{"compound": "CdGaPS", "space_group": "R3m", "system": "(11-20) surface", "method": "r²SCAN+rVV10", "VBM depth below vacuum [eV]": 5.80}
{"compound": "MgHgSnSiP4", "space_group": "I-4", "method": "r²SCANh", "average volume per atom [Å³ per atom]": 22.9}
{"compound": "Ru2CuAl3", "space_group": "P-3m1", "method": "r²SCAN", "photon-energy span of the hyperbolic band [eV]": 0.00, "CIELAB chroma": 4, "lightness L*": 77.2, "CIELAB red–green component": 0.00, "colour coordinate b*": 4, "plasma energy (minimum over polarisation directions) [eV]": 4.84}
{"compound": "Th6Cd23", "space_group": "Fm-3m", "method": "r²SCAN", "modulus of rigidity (G) [GPa]": 33, "Young's modulus E [GPa]": 86}
{"compound": "Sc5SiSe4", "space_group": "I4/m", "method": "r²SCAN, with independent particles", "k_film(365 nm)": 1.50, "film refractive index at 365 nm": 2.30}
{"compound": "ScMg3Au2", "space_group": "Pmc2_1", "method": "r²SCAN", "formation energy [eV/atom]": -0.58}
{"compound": "Mg2GeS4", "space_group": "Pnma", "method": "r²SCAN+rVV10, harmonic", "r2SCAN+vdW rms vibrational amplitude of Ge per Cartesian direction at 298 K [angstrom]": 0.085}
{"compound": "In3Se4", "space_group": "R-3m", "method": "r²SCAN, from the optical spectrum", "Drude plasma frequency [eV]": 3.34}
{"compound": "Ti5Nb5Ge6", "space_group": "Amm2", "method": "r²SCAN", "calculated band gap [eV]": 0.00}
{"compound": "MoPd7(31-2) slab", "space_group": "C2/m", "method": "r²SCAN", "workfunction [eV]": 5.00}
{"compound": "BaSi4O9", "space_group": "P-6c2", "method": "HSE06", "average volume per atom [Å³ per atom]": 12.3}
{"compound": "Cu2GaAlTe2S2", "space_group": "C2", "method": "HSE06", "calculated direct gap Eg^dir [eV]": 1.56, "calculated Eg (with SOC) [eV]": 1.43}
{"compound": "KCuHfSe3", "space_group": "Cmcm", "system": "temperature: 300", "method": "HSE06", "c-axis lattice thermal conductivity at 300 K from the Boltzmann transport equation with HSE06 [W/(m·K)]": 1.90, "ΔκL/κL from natural to isotopically pure composition (HSE06, 300 K) [%]": 0.48}
{"compound": "DySc2Bi", "space_group": "Cmcm", "method": "r²SCAN", "average volume per atom [Å³ per atom]": 26.4}
{"compound": "AgMg2InS4", "space_group": "I-42m", "method": "HSE06", "calculated band gap [eV]": 2.84}
{"compound": "rhombohedral tetraaluminium tricarbide", "method": "HSE06", "κL along the highest-κL direction (BTE, HSE06, 300 K) [W/(m·K)]": 29.58}
{"compound": "In2Te2S", "space_group": "R3m", "method": "HSE06", "calculated band gap [eV]": 1.34}
{"compound": "ZnAlAsSe", "space_group": "R3m", "method": "r²SCAN, static, by perturbation theory", "static SHG d_max (parallel polarizations) [pm/V]": 30.61, "static Kurtz–Perry effective NLO coefficient dKP [pm/V]": 22.12}
{"compound": "Sc6Se2S", "space_group": "P2_1/c", "method": "phonons alone in PBEsol, at 300 K", "electron MFP at 300 K [nm]": 2.2}
{"compound": "PKU-5 (Al4B6O15)", "system": "(3-1-21) surface", "method": "r²SCAN+rVV10", "E_surf [J/m^2]": 1.23}
{"compound": "Ti3SiN2", "space_group": "P63/mmc", "method": "r²SCAN, with independent particles", "k_film(193 nm)": 2.20, "film refractive index at 193 nm": 2.25, "thickness needed to block 193 nm light to OD 3 [nm]": 47}
{"compound": "kagome-staircase nickel orthovanadate", "method": "r²SCAN", "modulus of rigidity (G) [GPa]": 72, "Young's modulus E [GPa]": 185}
{"compound": "YZrPt6", "space_group": "Fm-3m", "method": "r²SCAN", "modulus of rigidity (G) [GPa]": 93, "Young's modulus E [GPa]": 243}
{"compound": "Ho4Zr3O12", "space_group": "P-1", "method": "r²SCAN+rVV10", "bulk modulus B0 [GPa]": 179}